DFT results

formula; system; theory; remark; Bader electron transfer from the defect to the electrode; Bader charge of the Si atom [e]
Si substituting for Hf in a TiN(111)/monoclinic HfO2(001)/TiN(111) stack; at interface 1, 2.4 Å from the electrode's outer plane, bonded to 6 O, 6.3×10¹³ per cm²; LAK; "one site in one model; the defect moves or rebonds away from this site"; -0.13; 1.59